Simulation summary

The (100) surface of Rb2ZrMo3O12 [C2/c] (ending in O over O and Rb, from the bulk band edges) was studied in HSE06, where its conduction band minimum below the vacuum level equals 3.09 eV. The (110) surface of orthorhombic ZnPdPt₂O₆ [Cmmm] (top layer half a layer of ZnPt, then 2 O, from the bulk band edges) was studied in HSE06, where its ionization potential (IP) equals 5.70 eV. The (101̄0) surface of trigonal Ba₃P₂S₈ [P3̄m1] (top layer half a layer of Ba, then 2 S) was studied in r2SCAN+rVV10, where its half the trace of the surface stress tensor (tensile positive) equals 0.1 N/m. Within r2SCAN+rVV10, the (011̄8) surface of rhombohedral CdGaSbSe [R3m] (top layer Se, then CdGaSb, from the bulk band edges) is found to have a conduction band minimum below the vacuum level of 4.51 eV. A self-trapped electron polaron in cubic K₂LiGaF₆ [Fm3̄m] was studied in r2SCAN, where its energy gain of the trapped state over the delocalized state equals 1.52 eV, its energy level below the conduction band minimum equals 4.26 eV and its distortion energy E_dist equals 2.74 eV. Within r2SCAN with HSE06 band edges, a Cu atom occupying a Mg lattice site (CuMg) in trigonal Sr₂MgH₆ [P3̄m1] (reservoirs: phases into which the host would decompose) (remark: further charges may be stable) is found to have an energy of defect formation with the Fermi level at the gap centre of 2.10 eV. Within r2SCAN, CuIrO4 [Cmmm] is found to have a theoretical fundamental gap including spin–orbit effects of 0.00 eV. The (101̄) surface of monoclinic CoInTiS₃ [P2₁/m] (top layer In, then S) was studied in r2SCAN, where its surface formation energy equals 0.11 J/m2. Within r2SCAN+rVV10, a self-trapped electron in Ba5Se4S [Immm] (remark: no self-trapped carrier was found) is found to have an energy gain of the trapped state over the delocalized state of 0.00 eV. Within HSE06, a C atom occupying an O lattice site (CO) in ferroelectric orthorhombic ZrO₂ (site at 0.13 0.43 0.36, multiplicity 4, Wyckoff letter a) (remark: further charges may be stable) is found to have a (0/2-) level relative to the valence band maximum of 3.22 eV and a (0/2-) level's depth below the conduction band minimum of 2.29 eV. A Te atom occupying an I lattice site (TeI) in rhombohedral SbI₃ [R3̄] (reservoirs: phases into which the host would decompose) was studied in r2SCAN+rVV10 with HSE06 band edges (remark: further charges may be stable), where its energy of defect formation with the Fermi level at the gap centre equals 0.26 eV. The (100) surface of tetragonal Ti₂MoSn [P4/mmm] (top layer half a layer of MoSn, then 2 Ti) was studied in r2SCAN, where its surface formation energy equals 2.06 J/m2. The (001) surface of monoclinic Sr₅Ga₆O₁₄ [P2₁/c] (top layer half a layer of Sr, then Sr, from the bulk band edges) was studied in r2SCAN, where its conduction band minimum below the vacuum level equals -0.67 eV. Within r2SCAN, the (001) surface of triclinic SrBi₆O₄(PO₄)₄ [P1̄] (top layer Bi, then O, from the bulk band edges) is found to have an ionization potential (IP) of 6.06 eV. The (110) surface of beta-Ti₃Au (top layer half a layer of Au, then Ti) was studied in r2SCAN, where its Au surface-atom displacement along the outward normal, referenced to the slab center equals -0.18 angstrom. Within r2SCAN with HSE06 band edges, a Li-on-Al antisite defect (LiAl) in orthorhombic K₂LiAlP₂ [Ibam] (growth conditions most conducive to defect formation) (remark: further charges may be stable) is found to have a defect formation energy ΔH_D,q (q = -1, E_F = E_V) of 1.90 eV and a defect formation energy ΔH_D,q (q = -2, E_F = E_V) of 2.93 eV. Within r2SCAN with HSE06 band edges, an Al atom occupying a Si lattice site (AlSi) in orthorhombic Mg₂SiO₄ [Cmc2₁] (growth conditions most conducive to defect formation) (remark: further charges may be stable) is found to have a defect formation energy ΔH_D,q (q = 0, E_F = E_V) of 0.38 eV and a defect formation energy ΔH_D,q (q = -1, E_F = E_V) of 1.91 eV. The (101̄) surface of monoclinic CaNb₂O₆ [C2/m] (top layer O, then O and NbO) was studied in r2SCAN, where its surface formation energy equals 0.65 J/m2. A Se atom occupying an I lattice site (SeI) in rhombohedral BiI₃ was studied in r2SCAN+rVV10 with HSE06 band edges, where its number of unpaired electrons (q = +3) equals 0.00, its number of unpaired electrons (q = 0) equals 1 and its number of unpaired electrons (q = -1) equals 0.00. Within r2SCAN, the (001) surface of BaAu2O4 [I41/a] (ending in half a plane of O over Ba, from the bulk band edges) is found to have an ionization potential (IP) of 5.47 eV. The (100) surface of cubic Ba₁₂Ga₃O₄ [Im3̄] (top layer half a layer of O, then 2 Ba) was studied in r2SCAN+rVV10, where its O surface-atom displacement along the outward normal, referenced to the slab center equals -0.35 angstrom. Within HSE06, Sb on Ge's site in AgInGeTe4 [I-4] (remark: further charges may be stable) is found to have a (1+/0) level relative to the valence band maximum of 0.84 eV and a (1+/0) level's depth below the conduction band minimum of 0.50 eV. As on Si's site next to P on Si's site in α-quartz SiO2 [P3221] was studied in PBE0, where its E_b for (As_{Si}–P_{Si})²⁺ formed from As_{Si}¹⁺ + P_{Si}¹⁺ (positive if bound) equals -1.21 eV. Within r2SCAN, a neutral missing Y atom (VY) in monoclinic SrY₂F₈ [C2/m] (Y-rich limit) is found to have a ΔE_f of 20.15 eV.